Computed values

crystal & space group & functional & remark & result \\
\hline
Cl$_6$Cs$_2$NiV & I4/mmm, No. 139 & DFT-PBE & - & maximum local moment m$_{max}$ 2.06 μ_B; magnetization 0.00 T; spin polarization ratio at the Fermi energy (absolute value) 0.0 %; ferromagnetic stabilization energy relative to the lowest competing magnetic order -0.4 meV per magnetic atom \\
Sr2GaOsO6 & R-3m & r2SCAN+rVV10 & - & maximum local moment m$_{max}$ 1.15 μ_B; magnetization 0.00 T \\
MnSi(BO3)2 & R-3 & r2SCAN+U & - & maximum local moment m$_{max}$ 4.35 μ_B; magnetization 0.00 T; ferromagnetic stabilization energy relative to the lowest competing magnetic order -1 meV per magnetic atom \\
F$_6$LiMn$_2$ & C2/c, No. 15 & DFT (r2SCAN) & - & maximum local moment m$_{max}$ 4.09 μ_B; magnetization 0.00 T; ferromagnetic stabilization energy relative to the lowest competing magnetic order -4.5 meV per magnetic atom \\
CrF$_6$LiV & P312, No. 149 & DFT (r2SCAN) & - & maximum local moment m$_{max}$ 2.60 μ_B; magnetization 0.73 T; ferromagnetic stabilization energy relative to the lowest competing magnetic order 13 meV per magnetic atom \\
CoH$_4$O$_4$Zn & Cm, No. 8 & r2SCAN+rVV10 & - & maximum local moment m$_{max}$ 2.52 μ_B; magnetization 0.00 T; ferromagnetic stabilization energy relative to the lowest competing magnetic order -17 meV per magnetic atom \\
CGeMn$_3$ & Pm$\bar{3}$m, No. 221 & DFT (r2SCAN) & - & maximum local moment m$_{max}$ 3.00 μ_B; magnetization 0.00 T; spin polarization ratio at the Fermi energy (absolute value) 0.0 %; ferromagnetic stabilization energy relative to the lowest competing magnetic order -57 meV per magnetic atom \\
melilite-type Ba$_2$FeGe$_2$O$_7$ & - & r2SCAN+U & - & maximum local moment m$_{max}$ 3.36 μ_B; magnetization 0.00 T; ferromagnetic stabilization energy relative to the lowest competing magnetic order -2 meV per magnetic atom \\
AsNU & P4/nmm, No. 129 & DFT (r2SCAN) & the magnetic order is undecided & maximum local moment m$_{max}$ 1.44 μ_B; magnetization 0.38 T; spin polarization ratio at the Fermi energy (absolute value) 83 %; ferromagnetic stabilization energy relative to the lowest competing magnetic order 0.0 meV per magnetic atom \\
MnO$_5$Sr$_2$Tl & P4/mmm, No. 123 & r2SCAN+U & - & maximum local moment m$_{max}$ 3.13 μ_B; magnetization 0.00 T; ferromagnetic stabilization energy relative to the lowest competing magnetic order -95 meV per magnetic atom \\
Ca2RuO3Br & Cmcm & r2SCAN+rVV10 & - & maximum local moment m$_{max}$ 0.57 μ_B; magnetization 0.00 T; ferromagnetic stabilization energy relative to the lowest competing magnetic order -45 meV per magnetic atom \\
Ba$_2$MnO$_6$Sb & I4/mmm, No. 139 & DFT-PBE & - & maximum local moment m$_{max}$ 3.15 μ_B; magnetization 0.34 T; spin polarization ratio at the Fermi energy (absolute value) 100 %; ferromagnetic stabilization energy relative to the lowest competing magnetic order 12.3 meV per magnetic atom \\
RbVMoF6 & Pmmm & r2SCAN+U+rVV10 & - & maximum local moment m$_{max}$ 2.27 μ_B; magnetization 0.00 T; ferromagnetic stabilization energy relative to the lowest competing magnetic order -61 meV per magnetic atom \\
Cl$_8$CrTl$_5$ & Cmmm, No. 65 & r2SCAN+U+rVV10 & - & maximum local moment m$_{max}$ 2.73 μ_B; magnetization 0.00 T; ferromagnetic stabilization energy relative to the lowest competing magnetic order -1 meV per magnetic atom \\
GdIr & Fm-3m & DFT (r2SCAN) & - & maximum local moment m$_{max}$ 6.99 μ_B; magnetization 1.77 T; spin polarization ratio at the Fermi energy (absolute value) 46 %; ferromagnetic stabilization energy relative to the lowest competing magnetic order 2 meV per magnetic atom \\
CrF$_6$Re & P$\bar{1}$, No. 2 & r2SCAN+U & - & maximum local moment m$_{max}$ 3.12 μ_B; magnetization 0.11 T; ferromagnetic stabilization energy relative to the lowest competing magnetic order -49 meV per magnetic atom \\